First-principles data

At the HSE06 level, a Cr substitutional on Ti (Cr_Ti) in rutile titanium dioxide (charge -1, spin 3/2, about D2h symmetry, nucleus: Ti with 6 O at 1.89 to 2.00 Å, 2.91 Å from the atom with the most spin, mean of 2 alike) (remark: hardly checked against measurements for such a metal) shows an A_iso(⁴⁷Ti) of -1.14 MHz and an axial component of the ⁴⁷Ti hyperfine tensor, (A∥ − a_iso)/2 of -0.14 MHz.